Simulation summary

r2SCAN+rVV10 run on Nb2PI2 (P-3m1) finished: maximum atomic magnetic moment μ_max = 0.55 Bohr magnetons, saturation magnetisation μ_0M_s = 0.00 T, absolute spin polarisation at the Fermi level = 0.0 %, E(lowest non-FM order) − E(FM) = -25 meV per magnetic atom
r2SCAN+rVV10 run on Ba3MnN3 (P63/m) finished: maximum atomic magnetic moment μ_max = 0.96 Bohr magnetons, saturation magnetisation μ_0M_s = 0.00 T, absolute spin polarisation at the Fermi level = 0.0 %, E(lowest non-FM order) − E(FM) = -7 meV per magnetic atom
r2SCAN+rVV10 run on BaN2 (I4/mmm) finished: maximum atomic magnetic moment μ_max = 0.24 Bohr magnetons, saturation magnetisation μ_0M_s = 0.00 T, absolute spin polarisation at the Fermi level = 0.0 %, E(lowest non-FM order) − E(FM) = -53 meV per magnetic atom
r2SCAN+U run on FeTiO3 (P-1) finished: maximum atomic magnetic moment μ_max = 3.42 Bohr magnetons, saturation magnetisation μ_0M_s = 0.00 T, E(lowest non-FM order) − E(FM) = -3 meV per magnetic atom [lab value: FeTiO3 (ilmenite, R-3): ordered moment 4 μB (for Fe)]
r²SCAN run on ScZr2Sn (P4/mmm) (remark: the magnetic order is undecided) finished: maximum atomic magnetic moment μ_max = 0.17 Bohr magnetons, saturation magnetisation μ_0M_s = 0.00 T, absolute spin polarisation at the Fermi level = 0.0 %, E(lowest non-FM order) − E(FM) = -1 meV per magnetic atom
r²SCAN run on CrPSe3 (C2/m) finished: maximum atomic magnetic moment μ_max = 3.53 Bohr magnetons, saturation magnetisation μ_0M_s = 0.00 T, E(lowest non-FM order) − E(FM) = -24 meV per magnetic atom
r²SCAN run on LuRh2Sn (Fm-3m) finished: maximum atomic magnetic moment μ_max = 0.37 Bohr magnetons, saturation magnetisation μ_0M_s = 0.13 T, absolute spin polarisation at the Fermi level = 19 %, E(lowest non-FM order) − E(FM) = 11.8 meV per magnetic atom
r²SCAN run on TaVH4 (I4_1/amd) finished: maximum atomic magnetic moment μ_max = 1.15 Bohr magnetons, saturation magnetisation μ_0M_s = 0.00 T, absolute spin polarisation at the Fermi level = 0.0 %, E(lowest non-FM order) − E(FM) = -21.1 meV per magnetic atom
r2SCAN+rVV10 run on Co2Se2ICl (Pmm2) (remark: the magnetic order is undecided) finished: maximum atomic magnetic moment μ_max = 0.19 Bohr magnetons, saturation magnetisation μ_0M_s = 0.01 T, absolute spin polarisation at the Fermi level = 39 %, E(lowest non-FM order) − E(FM) = 0.0 meV per magnetic atom
r²SCAN run on TiAuAl (P63/mmc) finished: maximum atomic magnetic moment μ_max = 0.84 Bohr magnetons, saturation magnetisation μ_0M_s = 0.00 T, absolute spin polarisation at the Fermi level = 0.0 %, E(lowest non-FM order) − E(FM) = -15 meV per magnetic atom
r²SCAN run on ScBeC (P4/nmm) finished: maximum atomic magnetic moment μ_max = 0.19 Bohr magnetons, saturation magnetisation μ_0M_s = 0.00 T, absolute spin polarisation at the Fermi level = 0.0 %
r²SCAN run on CsNb9S18 (P-6m2) (remark: the magnetic order is undecided) finished: maximum atomic magnetic moment μ_max = 0.44 Bohr magnetons, saturation magnetisation μ_0M_s = 0.03 T, E(lowest non-FM order) − E(FM) = -1 meV per magnetic atom